Computed values

r2SCAN+rVV10//rev-vdW-DF2 gives (CH3)2NNH2* decomposition into N(CH3)2* and NH2* on the Ru(0001) surface carrying 0.6 cymene per nm² (1.59 nm² cell, cymene: p-cymene) (remark: the same calculation in rev-vdW-DF2 missed its lab check on clean surfaces' barriers; any barrier to entering the layer is left out) a saddle-point energy with respect to the gaseous reactant of -1.30 eV.
RPBE on rescaled r2SCAN geometries predicts that B trapped at a vacancy of Ta in tantalum hemicarbide (space group P-3m1) (B coordination: 1 C + 4 Ta) (remark: not checked against measurements) has a binding energy Eb between the vacancy and the B interstitial (zero-point vibrations omitted, positive if binding is favourable) of 1.16 eV and a B–vacancy binding energy (relative to interstitial B, positive for attraction, with r2SCAN ZPE correction) of 1.20 eV.
HSE06-D3(BJ) on r2SCAN+rVV10 geometries predicts that an antiparallel bilayer of H-WTe2 on SnS2 midway between AbC AcA and AbC BaB stacking (stacking notation starts at the bottom, capitals mark anions, common in-plane lattice imposed on the layers) (remark: not checked against measurements; rough, as the gap is nearly or fully closed; sensitive to the layer spacing, which this method didn't relax) has an energy relative to AbC AcA stacking of 49.74 meV per unit cell.
CCSD(T) with measured sublimation enthalpies predicts that the reaction 2 WOCl4(g) + 3/2 Si2H6(g) → W(s) + WO2Cl2(g) + 3 SiCl2(g) + 9/2 H2(g) has an enthalpy change of the reaction at 298 K of 0.42 eV.
r2SCAN predicts that a •N≡Ga2Al dangling bond with an added F, near the interface of Si3N4 on polar-face Al0.25Ga0.75N (d = 1.1 Å into Al0.25Ga0.75N, interface 2: N-polar Al0.25Ga0.75N(000-1)/Si3N4) (remark: one site in one model; the site was built around H, so may be tight; a lower structure may be missing; the passivant doesn't stay bonded at the defect; the defect moves or rebonds away from this site; not checked against measurements) has a passivation reaction energy relative to F2 molecules, with the Fermi level at Al0.25Ga0.75N midgap (negative if exothermic) of -1.52 eV and a passivation energy ΔE_pass with HF as precursor and 1/2 H2 as by-product (negative = exothermic), EF at midgap of Al0.25Ga0.75N of 1.30 eV.
HSE06 ΔSCF on r2SCAN geometries predicts that the metal atom (of those within 4 Å) whose 1s level changes most at an O vacancy (charge +2) in a-InGaZnO4 (cooling rate 3 K/ps) (remark: not checked against measurements; a learned potential made the glass; without the cell's charged background, about 0.2 eV higher per unit of positive charge; some sites include a lasting rearrangement of the glass) has a Zn 2p XPS binding-energy shift from the element's average in the defect-free film (mean over 12 Zn-occupied sites) of 0.73 eV, a lowest Zn 2p binding energy shift among 12 Zn sites with respect to the Zn average in the defect-free film of 0.24 eV, a ΔBE(Zn 2p) relative to the Zn mean in the defect-free film (max of 12 Zn sites) of 1.26 eV and a Zn 2p ⟨ΔEb⟩ over the 8 sites with bonds to 4 O (zero at the mean Zn binding energy of the film without defects) of 0.55 eV.
r2SCAN on r2SCAN+rVV10 geometries predicts that one HF molecule in amorphous SiO2 (at one cell's bottleneck, in a ring of 9 Si and 9 O atoms, centred 2.34 Å from the nearest atom of the undisturbed glass, closest contact H to O 1.68 Å) (remark: not checked against measurements; a learned potential made the glass) has a permeation barrier (highest point on the lowest-barrier path through the glass, relative to the free gas) of 0.13 eV and a diffusion barrier (highest point on the lowest-barrier path through the glass, relative to the lowest-energy site) of 0.48 eV.
r2SCAN on PBEsol geometries gives randomly placed Re atoms on Cu sites in copper dialuminide (space group I4/mcm) (c = 2.9/100 per lattice site, or 9% relative to Cu sites only) a density of states at the Fermi level of 0.33 states/(eV atom).